Calculations on In4YAl3N8 [Cm] with PBE yield an average distance from the Y site to its 4 nearest neighbors of 2.230 Å. Calculations on GaY2BN4 [Pm] with PBEsol yield an average distance from the Y site to its 4 nearest neighbors of 2.348 Å.